Simulation summary

C2 Ta1 Zr1 (P4/mmm, No. 123) (-1.6% biaxial strain in the (001) plane) was studied in PBEsol, where its theoretical band gap Eg equals 0.00 eV. Cl1 Co1 N2 Zr1 (F222, No. 22) was studied in PBEsol, where its density of states within about 0.4 eV of the Fermi energy equals 0.575 states/eV per atom and its max. atomic spin moment ms equals 1.652 μ_B. Al1 Cl3 (C2/m, No. 12) (-0.75% biaxial strain in the (001) plane) was studied in PET-MAD-S 1.6+D3(BJ) (machine-learned potential), where its strain energy Es equals 0.843 meV per atom and its avg. in-plane stress (+ = tension) equals -0.830 GPa. Within SevenNet-l3i5 (machine-learned potential), Hf1 O3 Zn1 (Cm, No. 8) is found to have an incompressibility of 91 GPa. Within HSE06@PBE, rhombohedral MoS2 (-3% biaxial strain in the (0001) plane, other dimensions held) is found to have a theoretical band gap Eg of 1.25 eV. Al1 Ga2 N3 (P3m1, No. 156) (-1.5% uniaxial strain along [11-20]) was studied in r²SCAN+D3(BJ), where its volume equals 11.1 Å3/atom. F6 Hf1 Zn1 (Fm-3m, No. 225) (-3.6% biaxial strain in the (110) plane, other dimensions held) was studied in PET-OMat-S (machine-learned potential), where its strain energy Es equals 28.23 meV per atom and its avg. in-plane stress (+ = tension) equals -8.246 GPa. Hf5WCN5 (P3m1) (at 8 GPa) was studied in PBE, where its lattice parameter a equals 3.188 Å, its c-axis lattice parameter equals 15.41 Å, its mass density equals 14.18 g/cm³, its mean NN distance equals 2.231 Å and its mean W-site bond distance (CN = 6) equals 2.196 Å. O8 Sn3 Ti1 (Immm, No. 71) (-4.5% uniaxial strain along [100], other dimensions held) was studied in PET-MAD-S 1.6 (machine-learned potential), where its min. optical phonon freq. at Γ (imag. as negative) equals 60.33 1/cm. Within r²SCAN+D3(BJ), HgCl (I4/mmm) (+2% biaxial strain in the (100) plane, other dimensions held) is found to have a strain energy Es of 4.093 meV per atom and an avg. in-plane stress (+ = tension) of 1.302 GPa. Cd1 Li3 (Fm-3m, No. 225) was studied in SCAN, where its density of states within about 0.2 eV of the Fermi energy equals 0.431 states/eV per atom and its ⟨vF⟩ equals 8.116 10⁵ m/s. Al1 B1 N2 (P-6m2, No. 187) was studied in GW (G₀W₀@PBEsol), where its theoretical band gap Eg equals 3.93 eV.